{"formula": "intermetallic NpPd5Al2", "sg": "I4/mmm", "xc": "PBEsol", "remark": "not the ground state", "density of states within about 0.2 eV of the Fermi level [states/eV per atom]": 1.125, "spin polarisation near the Fermi level [%]": 79.78, "largest spin moment on one atom [μB]": 3.307}
{"formula": "intermetallic NbCo3Al2", "sg": "P4/mmm", "xc": "r2SCAN", "density of states within about 0.2 eV of the Fermi level [states/eV per atom]": 0.459}
{"formula": "barium iron tantalate", "sg": "P4/mmm", "case": "(001) biaxial strain, ε = -0.8%", "xc": "BLYP", "remark": "not the ground state", "density of states within about 0.2 eV of the Fermi level [states/eV per atom]": 0.220, "spin polarisation near the Fermi level [%]": -62.76, "largest spin moment on one atom [μB]": 3.558, "energy relative to the unstrained cell [meV/atom]": 1.402, "mean in-plane stress, positive in tension [GPa]": -2.069}
{"formula": "hafnium manganese carbide (HfMnC)", "sg": "P-62m", "case": "(0001) biaxial strain, ε = -2.4%", "xc": "PBEsol", "density of states within about 0.2 eV of the Fermi level [states/eV per atom]": 0.719, "energy relative to the unstrained cell [meV/atom]": 23.98, "mean in-plane stress, positive in tension [GPa]": -14.19}
{"formula": "FeCo8", "sg": "I4/mmm", "xc": "LDA", "density of states within about 0.2 eV of the Fermi level [states/eV per atom]": 1.213, "spin polarisation near the Fermi level [%]": -51.23, "largest spin moment on one atom [μB]": 2.414}
{"formula": "Mn2NiMoO6", "sg": "R3", "xc": "PBEsol", "remark": "doubtful", "density of states within about 0.2 eV of the Fermi level [states/eV per atom]": 0.542, "spin polarisation near the Fermi level [%]": -12.38, "largest spin moment on one atom [μB]": 3.573}
{"formula": "intermetallic MnCuZn6", "sg": "P4/mmm", "case": "(001) biaxial strain, ε = +3%", "xc": "LDA", "density of states within about 0.2 eV of the Fermi level [states/eV per atom]": 0.335, "spin polarisation near the Fermi level [%]": -16.70, "largest spin moment on one atom [μB]": 2.752}
{"formula": "intermetallic Hf3Ga2", "sg": "P4/mbm", "case": "(001) biaxial strain, ε = +1%", "xc": "mBEEF", "density of states within about 0.2 eV of the Fermi level [states/eV per atom]": 1.017, "energy relative to the unstrained cell [meV/atom]": 2.675, "mean in-plane stress, positive in tension [GPa]": 1.835}
{"formula": "NiRhAl2", "sg": "Imm2", "case": "on the lattice of NiAgAl2", "xc": "MS-PBEl", "density of states within about 0.2 eV of the Fermi level [states/eV per atom]": 0.633, "mean Fermi velocity [10⁵ m/s]": 3.887}
{"formula": "Si2CSn", "sg": "Ama2", "xc": "HSE06", "density of states within about 0.2 eV of the Fermi level [states/eV per atom]": 0.272}
{"formula": "intermetallic Fe5CoNi", "sg": "Cm", "case": "(100) biaxial strain, ε = -4.5%", "xc": "r2SCAN", "density of states within about 0.2 eV of the Fermi level [states/eV per atom]": 0.653, "spin polarisation near the Fermi level [%]": -61.74, "largest spin moment on one atom [μB]": 2.898, "energy relative to the unstrained cell [meV/atom]": 47.78, "mean in-plane stress, positive in tension [GPa]": -12.70}
{"formula": "WInOBr4", "sg": "C2/m", "case": "(100) biaxial strain, ε = -4.5%", "xc": "rev-vdW-DF2", "density of states within about 0.2 eV of the Fermi level [states/eV per atom]": 0.791, "mean in-plane stress, positive in tension [GPa]": -8.493}